Calculated properties

Rh self-diffusion in bulk fcc Rh | RPBE (remark: the same calculation in r2SCAN missed its lab check) | Rh vacancy formation energy: 1.69 eV | self-interstitial formation energy in Rh: 6.00 eV